Computed values

When CsCeCuS3 in Cmcm is calculated with r2SCAN+rVV10, the shear elastic modulus is 23.4 GPa, the E-modulus is 58.0 GPa, the Poisson ratio is 0.24, the volumetric mass density is 4.55 g/cm^3, the bulk modulus (K) is 34.6 GPa and the universal anisotropic index is 1.0.
When CoAs in P63/mmc is calculated with DFT (r2SCAN), the ε_1 at 633 nm is -4.0 and the dielectric loss factor ε″ at 633 nm wavelength is 14.
When GaSbS in Cmc21 is calculated with r2SCAN+rVV10, the DOS at the Fermi level is 0.14 per eV per atom.
We ran DFT (r2SCAN) on alpha-zinc thioaluminate and found that its per-atom electron population of the occupied Zn(3d) states is 10, its occupied Zn 3d band center relative to the valence band maximum is -6.14 eV, its per-atom electron population of the occupied Al(3p) states is 1.7, its per-atom electron population of the occupied S(3p) states is 4.9 and its occupied S 3p band center relative to the valence band maximum is -2.44 eV.